{"compound": "Rh thermal ALD process [RhCl(PF₃)₂]2/HCOOH on Rh(111)", "system": "doses: 10 Pa for 2 s then 100 Pa for 10 s, with 5 s purges", "method": "a mean-field microkinetic model on rev-vdW-DF2 (worse than guessing on published processes)", "remark": "this model missed its lab check; self-limited growth", "net areal density of Rh atoms added per cycle at 200 °C [atoms/nm²]": 7.0, "net areal density of Rh atoms added per cycle at 300 °C [atoms/nm²]": 7.5, "net areal density of Rh atoms added per cycle at 400 °C [atoms/nm²]": 8.2}